DFT results

Formula	Space group	Method	Remark	ΔE_mix vs. P4/mmm Ti2MnIn and P4/mmm Ti2MnTl [meV atom⁻¹]
orthorhombic Ti6Mn3TlIn2	Cmmm	WC	doubtful: it includes the strain energy of another functional's geometry	1.221